First-principles data

DFT (LDA) predicts that Pt2TeS3 (space group P-3m1) (remark: doubtful: it includes the strain energy of another functional's geometry) has a ΔH$_{mix}$ relative to PtS$_{2}$ (P-3m1) and PtTe$_{2}$ (P-3m1) of 35.39 meV atom⁻¹.